Al₅Cu₃Pt₂ (P4/mmm), +1.5% (001) biaxial strain; DFT (PBE) (remark: doubtful); density of states within about 0.2 eV of the Fermi level: 0.325 states/eV per atom; energy relative to the unstrained cell: 1.658 meV/atom